- PdTi5(100) surface (Cmmm), 4.4 Å slab: r²SCAN surface energy σ 1.89 J m-2
- Ag2BaSiSe2Te2(100) surface (C2), 14.7 Å slab: PBEsol surface energy σ 0.23 J m-2
- Ga3FeMg2(10-10) surface (P63/mmc), 9.0 Å slab: LDA (remark: doubtful: it includes the strain energy of another functional's geometry) surface energy σ 1.01 J m-2
- GaPtZrLi(110) surface (F-43m), 6.7 Å slab: PBEsol surface energy σ 1.79 J m-2
- PbBa2F6(001) surface (Immm), 19.2 Å slab: PBEsol+D3(BJ) (remark: doubtful: it includes the strain energy of another functional's geometry) surface energy σ 0.63 J m-2
- TaO(110) surface (Pm-3m), 9.9 Å slab: HSE06 (remark: doubtful: it includes the strain energy of another functional's geometry) surface energy σ 2.95 J m-2
- Sr3SiCl2 (Immm), (100) surface, 12.2 Å film: r²SCAN surface energy σ 0.45 J m-2
- YLaO4(010) surface (Cm), 7.9 Å slab: MACE-MPA-0 (machine-learned potential) surface energy σ 1.02 J m-2